Q: What does PBEsol on HSE06 geometries give for a Va_{Ga}-B_{Ga} pair in gallium monoarsenide (charge -2, spin 1/2, about Cs symmetry, nucleus: Ga with 4 As at 2.45 to 2.49 Å, 5.76 Å from the atom with the most spin)?
A: The N↑ − N↓ in the atom's Voronoi cell is 0.015 electrons.

Q: What does r2SCAN on HSE06 geometries give for Sr on Zr's site next to Ta on Zr's site in monoclinic ZrO2 in P21/c (charge 0, spin 1/2, about C1 symmetry, nucleus: Ta with 7 O at 1.86 to 2.26 Å, part of the defect, 3.92 Å from the atom with the most spin) (remark: this charge is never the stable one)?
A: The N↑ − N↓ in the atom's Voronoi cell is 0.000 electrons.

Q: What does DD-PBE0 on HSE06 geometries give for the Be_{Si} defect in 4H-carborundum (4H polytype, charge -1, spin 1/2, on the hexagonal site of Si, about Cs symmetry, nucleus: Si with 4 C at 1.86 to 1.90 Å, 1.86 Å from the atom with the most spin)?
A: The N↑ − N↓ in the atom's Voronoi cell is 0.005 electrons.

Task: estimate the r2SCAN on HSE06 geometries result for P on In's site next to P on In's site in zinc-blende InP in F-43m (charge -1, spin 1/2, about C1 symmetry, nucleus: In with 4 P at 2.56 to 2.57 Å, 4.45 Å from the atom with the most spin) (remark: this charge is never the stable one).
Answer: N↑ − N↓ in the atom's Voronoi cell 0.028 electrons

Q: What does r2SCAN on HSE06 geometries give for a Zr_{Hf}-Ti_{Hf} pair in ferroelectric orthorhombic hafnium dioxide (charge -2, spin 1, about C1 symmetry, nucleus: Zr with 7 O at 2.03 to 2.35 Å, part of the defect, 3.67 Å from the atom with the most spin) (remark: the electron may be partly the host's own)?
A: The N↑ − N↓ in the atom's Voronoi cell is 0.022 electrons.

Q: What does HSE06 give for a Ti_{Hf}-C_{O} pair in hafnium zirconate in Pc (polar orthorhombic phase, Hf and Zr in alternate (001) planes, charge +1, spin 1/2, on the O site with 2 Hf and 1 Zr at a mean 2.11 Å, about C1 symmetry, nucleus: Ti with 6 O at 1.96 to 2.33 Å and 1 C at 2.02 Å, part of the defect, 2.02 Å from the atom with the most spin) (remark: this charge is never the stable one)?
A: The N↑ − N↓ in the atom's Voronoi cell is -0.045 electrons, the l = 0 projected spin population in the atom's PAW sphere is -0.001 electrons, the p-projected spin magnetization within the atom's PAW sphere is -0.002 electrons and the d-orbital spin population in the atom's PAW sphere is -0.046 electrons.

Task: estimate the DD-PBE0 on HSE06 geometries result for the Mo_{Ti} defect in tetragonal strontium titanium oxide in I4/mcm (charge +1, spin 1/2, about C1 symmetry, nucleus: Mo with 6 O at 1.86 to 2.02 Å, part of the defect and with the most spin) (remark: some of the distortion may be the host's own).
Answer: N↑ − N↓ in the atom's Voronoi cell 0.666 electrons

Task: estimate the HSE06 result for Fe on Hf's site in HfSiO4 in I41/amd (charge -1, spin 5/2, about D2d symmetry, nucleus: Hf with 8 O at 2.06 to 2.28 Å, 3.56 Å from the atom with the most spin, mean of 4 alike).
Answer: N↑ − N↓ in the atom's Voronoi cell 0.002 electrons and d-orbital spin population in the atom's PAW sphere 0.002 electrons

Q: What does PBEsol on HSE06 geometries give for a Te_{Si}-Pt_{Si} pair in elemental silicon (charge +1, spin 1/2, about Cs symmetry, nucleus: Si with 4 Si at 2.35 to 2.36 Å, 5.88 Å from the atom with the most spin, mean of 2 alike)?
A: The N↑ − N↓ in the atom's Voronoi cell is 0.028 electrons.

Q: What does HSE06 give for Ga on Si's site next to Ga on Si's site in zinc-blende SiGe in F-43m (an ordered alloy, charge -1, spin 1/2, about C2v symmetry, nucleus: Ga with 4 Ge at 2.42 to 2.45 Å, part of the defect, 2.44 Å from the atom with the most spin, mean of 2 alike) (remark: the cell is far too small for this state)?
A: The N↑ − N↓ in the atom's Voronoi cell is 0.053 electrons, the l = 0 projected spin population in the atom's PAW sphere is -0.001 electrons, the p-projected spin magnetization within the atom's PAW sphere is 0.049 electrons and the d-orbital spin population in the atom's PAW sphere is 0.008 electrons.

Task: estimate the r2SCAN on HSE06 geometries result for a Mn_{Ga}-As_{N} pair in gallium mononitride (charge -1, spin 5/2, about C3v symmetry, nucleus: Mn with 3 N at 2.05 Å and 1 As at 2.35 Å, part of the defect and with the most spin).
Answer: N↑ − N↓ in the atom's Voronoi cell 4.350 electrons

Task: estimate the DD-PBE0 on HSE06 geometries result for a Va_{O}-Sc_{Mg} pair in magnesium monoxide (charge 0, spin 1/2, about C2v symmetry, nucleus: Sc with 5 O at 2.13 to 2.25 Å, part of the defect and with the most spin).
Answer: N↑ − N↓ in the atom's Voronoi cell 0.681 electrons